Computed values

1. Sc2Cr2C3 (C2/m): r2SCAN magnetic moment 0.00 μB per atom
2. Y₃Fe₆Al₂ (Im-3m): r2SCAN field gradient Vzz (Y) 6.31 ×10²¹ V/m², field gradient's asymmetry (Y) 0.00, field gradient Vzz (Fe) -4.81 ×10²¹ V/m², field gradient's asymmetry (Fe) 0.07, field gradient Vzz (Al) 1.33 ×10²¹ V/m², field gradient's asymmetry (Al) 0.00
3. ScMg₈Au₆ (R-3): r2SCAN calculated band gap 0.00 eV
4. Ag3CrO4Cl (P4/nmm): r2SCAN distance to the next valence band 0.00 eV
5. ordered Mg₀.₅Cd₀.₅O (Cm): r2SCAN electron density of states mass 0.27 m_e, effective density of conduction states at 300 K 3.6e+18 per cm³, distance to the next conduction band 3.97 eV, hole mass 2.1 m_e, hole density of states mass 5.4 m_e, effective density of valence states at 300 K 3.2e+20 per cm³
6. KCdZnBr5 (C2/c): r2SCAN+rVV10 energy above hull 26 meV/atom, cohesive energy 2.68 eV/atom, density 4.15 g/cm³
7. CaLa₂Zn₂ (Cmcm): r2SCAN width of hyperbolic range 0.00 eV, mean interband ε2 from 800 to 2500 nm 47
8. CaMnIn₄S₈ (R3m): r2SCAN nearest neighbours (Mn–S) 2.53 Å, nearest neighbours (In–S) 2.54 Å, nearest neighbours (Ca–S) 2.61 Å